Al8N5P3 (space group P3m1) / PBE / E_f -0.82 eV per atom
gallium antimonide (GaSb) (space group #194) / PBEsol / electronic DOS in a window of about ±0.2 eV centered on the Fermi energy 0.565 states/eV per atom / ⟨v_F⟩ 9.647 10⁵ m/s / total energy per atom referenced to the wurtzite (B4) structure 153.0 meV per atom
SiGe (space group R3m), +1% biaxial strain in the (0001) plane, other dimensions held / PBEsol / strain-induced change in total energy 2.691 meV per atom / ⟨σ_∥⟩ (tension positive) 1.983 GPa
Mo2NbS4SeTe, two-dimensional (2D) nanosheet / GFN1-xTB (tight binding) / electronic DOS in a window of about ±0.2 eV centered on the Fermi energy 0.492 states/eV per atom